DFT results

1. Au9Ga2Bi [P6/mmm], Cd substituting for Ga, 1 in 6: r²SCAN (remark: doubtful) substitutional energy 0.38 eV
2. manganese(II) fluorosulfate [#147], nanosheet, 2-layer slab: LDA+U E_vac − E_CBM 2.54 eV
3. TiCo6Al5 [#65], neutral antisite Al on the Co sublattice (next to 7 Al and 1 Ti), 36-atom cell, μi = μi(pure element): HSE (remark: doubtful: it includes the strain energy of another functional's geometry) E_f -2.19 eV
4. aluminum diboride [#191]: OFR2 calculated band-gap energy 0.00 eV